{"compound": "orthorhombic PtNi intermetallic", "space_group": "Pmmn", "system": "+1% [001] uniaxial strain", "method": "PBEsol", "average volume per atom [Å³/atom]": 13.0}
{"compound": "Ba3Sc2HfO9", "space_group": "P-3m1", "system": "+1% biaxial strain in the (0001) plane", "method": "r²SCAN", "near-Fermi-level density of states (DOS, window half-width ≈ 0.4 eV) [states/eV per atom]": 0.803, "E_strain [meV per atom]": 1.961, "average in-plane stress (tensile positive) [GPa]": 2.366}
{"compound": "trigonal Ga2Al2PAs3", "space_group": "P3m1", "method": "PBEsol+D3(BJ)", "hole effective mass (harmonic mean over directions) [m_0]": 0.207}
{"compound": "orthorhombic CrPdNi2 intermetallic", "space_group": "F222", "method": "MACE-MPA-0 (machine-learned potential)", "polycrystalline shear modulus in the Voigt-Reuss-Hill approximation [GPa]": 87.35, "Hill-averaged Young's modulus [GPa]": 223.3, "highest Γ-point phonon frequency of the simulation cell [cm-1]": 254.4, "Poisson's ratio (Hill)": 0.278, "longitudinal wave speed cL in a polycrystal [km/s]": 5.589, "transverse wave speed cT in a polycrystalline solid [km/s]": 3.098}
{"compound": "rhombohedral BaCa3Ni6Cu2 intermetallic", "space_group": "R3m", "method": "MACE-MPA-0 (machine-learned potential)", "elastic stiffness constant C44 [GPa]": 28.12, "Poisson's ratio (Hill)": 0.309, "longitudinal wave speed cL in a polycrystal [km/s]": 4.368, "transverse wave speed cT in a polycrystalline solid [km/s]": 2.297, "elastic Debye temperature θD [K]": 298.6}
{"compound": "rhombohedral manganese hafnium fluoride (MnHfF6)", "space_group": "R-3", "method": "HSE06", "magnetic moment per atom [μB per atom]": 0.62}
{"compound": "monoclinic MnAsS4", "space_group": "C2/m", "system": "moments aligned in the same direction", "method": "OFR2", "maximum local spin moment [μB]": 2.547}
{"compound": "orthorhombic Hf2ZrCo intermetallic", "space_group": "Cmc21", "system": "-2.4% [100] uniaxial strain", "method": "HSE06", "near-Fermi-level density of states (DOS, window half-width ≈ 0.2 eV) [states/eV per atom]": 0.735, "E_strain [meV per atom]": 6.375, "applied uniaxial stress (σ > 0 for tension) [GPa]": -4.568}